{"formula": "AlN", "case": "Zn_Al-Mg_Al complex, charge +1, spin 3/2, about C1 symmetry, nucleus: Al with 4 N at 1.87 to 1.91 Å, 1.91 Å from the atom with the most spin", "xc": "PBEsol on HSE06 geometries", "remark": "the ground state is unsure", "quadrupole coupling eQVzz/h of ²⁷Al [MHz]": 4.18, "net spin on the atom (in its Voronoi cell) [electrons]": 0.002}
{"formula": "O vacancy with added 2 H near the interface of SiO2 on Si(001) (model 3)", "case": "0.3 Å from interface 1 on the Si side", "xc": "HISS", "remark": "one site in one model; shallow levels aren't counted", "stable charge across the gap of Si [e]": 0.00}
{"formula": "H-terminated InN(0001)", "case": "reaction GaCl(g) + H* → GaHCl* (insertion in a surface bond) at a surface In atom, 75% H coverage of the top-layer atoms, lateral cell area 1.30 nm²", "xc": "rev-vdW-DF2//r2SCAN+rVV10", "remark": "not checked against measurements", "adsorption energy before reaction (negative if bound) [eV]": -1.57, "reaction energy (from the separated reactants to the product) [eV]": -1.54}
{"formula": "HfO2/SiO2 on strained Si0.75Ge0.25(001) with the in-plane lattice constant of Si", "case": "O atom (bonded to 2 Si at 1.66 to 1.67 Å with an angle of 164°; 2.7 Å from the defect's centre; 2.8 Å into the amorphous SiO2 from the Si0.75Ge0.25/SiO2 interface at the channel's lower face) at interstitial H (charge +1; 2.8 Å into the amorphous SiO2 from the SiO2/HfO2 interface nearest the channel's lower face) in a stack", "xc": "HSE06 ΔSCF", "remark": "atoms' shifts narrowly missed their lab check; one small model of the interface; the alloy is an ordered stand-in", "core-level O 1s binding-energy shift (relative to the mean line inside the amorphous SiO2 on the channel's upper face without the defect) [eV]": 0.95}
{"formula": "the reaction SiF2I2* → SiF2I* + I* on Si-terminated ZrSi2(021) (axes c < a < b)", "xc": "RPBE//rev-vdW-DF2", "remark": "the saddle has no imaginary mode on a rigid slab; the saddle is mainly another motion than the bond's breaking; the reactant is unbound in this method, so this means little", "activation barrier from the adsorbed reactant [eV]": 0.19}
{"formula": "isolated Mg adatom at the A-type step (square microfacet) of Cu(111)", "xc": "r2SCAN+rVV10", "remark": "this method missed its lab check on metal adatoms", "adsorption energy at the step's foot, from the free atom (negative if bound) [eV]": -2.551}
{"formula": "a-In–Ga–Zn–O with cation ratio In:Ga:Zn = 3:2:1", "case": "O atom (bonded to 3 In and 1 Zn at 2.04 to 2.30 Å), quenched, defect-free, sample ID 3", "xc": "r2SCAN with semicore states", "remark": "such values missed their lab check; a learned potential made the glass", "quadrupole coupling C_Q of ¹⁷O [MHz]": -2.28}
{"formula": "TiTaN2", "sg": "I4_1/amd, tetragonal", "case": "point defect Ge_N, alloy with ordered site occupancies", "xc": "r²SCAN", "Bader charge of Ge [e]": -1.31, "magnetic moment of Ge [μB]": 0, "relaxation volume [Å³]": 15.7, "shortest Ge-Ti distance [Å]": 2.33, "shortest Ge-Ta distance [Å]": 2.39, "shortest Ge-N distance [Å]": 2.94}
{"formula": "water attack with Si–N bond rupture, facilitated by H3PO4 in aqueous solution, on SiH-NH at a corner of the Si4(NH)6 cage (a silicon nitride cluster with H on all other corners)", "case": "with 3 extra explicit water molecules and 1 M etchant, via an associative route", "xc": "ωB97M-V/SMD//B3LYP-D4", "remark": "this method missed its lab check; rough, as its top isn't a saddle; ωB97M-V's Si-N barriers are far below those from measured etch rates", "Gibbs energy barrier at 25 °C (largest rise from the reactants or any minimum reached first) [kJ/mol]": 12.6, "log10 of the Eyring rate per bond in s⁻¹ (25 °C, 1 mol/L of etchant)": 10.6}
{"formula": "the reaction AlH2F* → AlHF* + H* on Al-terminated NiAl(100)", "xc": "rev-vdW-DF2", "remark": "this method missed its lab check", "activation barrier from the adsorbed reactant [eV]": 0.41, "energy of the transition state relative to the gas-phase reactant [eV]": -2.19}
{"formula": "α-cristobalite SiO2(101) surface with 4.9 single silanol groups per nm²", "case": "O atom (in C13H17O4Zr; bonded to 2 O) of the adsorbed product of the step O-Zr(MeCp)2(OMe)* + O3 → O-Zr(MeCp)(OMe)(MeCpO3)* (earlier: Zr(MeCp)2Me(OMe) binds at O-H and loses Me as CH4), θ = 0.61 nm⁻²", "xc": "r2SCAN ΔSCF on r2SCAN+rVV10 geometries", "remark": "its lab check passed, but had no case like this; the product may have lower forms; less sure, as electrons probably drifted into a level that the hole pulls down", "core-level O 1s binding energy (from the vacuum level of the adsorbate-free surface, calibrated to one measured line) [eV]": 540.35, "core-level O 1s binding-energy shift (relative to the substrate's own line) [eV]": 2.38, "final-state (screening) part of the O 1s shift (relative to the substrate's own line) [eV]": -0.89}
{"formula": "the gas-phase dissociation CoCp(CO)(NCMe)⁺ → Co(CO)(NCMe) + Cp⁺", "case": "NCMe: acetonitrile", "xc": "ωB97M-V//ωB97X-D3(BJ)", "remark": "not checked against measurements; the double hybrid and the other functionals disagree", "dissociation energy at 0 K [eV]": 5.52}
{"formula": "wurtzite GaN", "sg": "P63mc", "case": "Ir on Ga's site, charge -1, spin 3/2, about C3v symmetry, nucleus: Ga with 4 N at 1.90 to 1.97 Å, 3.15 Å from the atom with the most spin, mean of 3 alike", "xc": "HSE06", "remark": "the isotropic part lacks core polarization", "isotropic ⁶⁹Ga hyperfine coupling a [MHz]": 11.3, "axial ⁶⁹Ga hyperfine coupling b (A∥ = a + 2b) [MHz]": -0.82}
{"formula": "a-In–Ga–Zn–O with cation ratio In:Ga:Zn = 2:3:1", "case": "O atom (bonded to 2 In and 1 Ga at 1.93 to 2.12 Å), quenched, defect-free, sample ID 6", "xc": "r2SCAN with semicore states", "remark": "such values missed their lab check; a learned potential made the glass", "quadrupole coupling C_Q of ¹⁷O [MHz]": 3.24}
{"formula": "amorphous In-Ga oxide (In:Ga = 2:1)", "case": "O atom (bonded to 4 In; 3.06 Å from the defect) at interstitial H (charge -1; as a hydroxyl; nearest metals In at 2.6 Å, In at 2.6 Å, In at 2.8 Å, In at 2.9 Å and In at 3.3 Å)", "xc": "HSE06 on r2SCAN geometries", "remark": "such values missed their lab check; a learned potential made the glass; metals trap two of the electrons, and in HSE06 such forms are almost never as stable as charge +1; the sign means little, as η is near 1", "quadrupole coupling C_Q of ¹⁷O [MHz]": 2.88}
{"formula": "PbZrO3", "sg": "Pbam, orthorhombic", "case": "point defect Pt_i", "xc": "DD-RSH-CAM", "remark": "this charge state isn't settled", "distance from the Pt atom to its nearest neighbour, Pb (charge -4) [Å]": 2.56}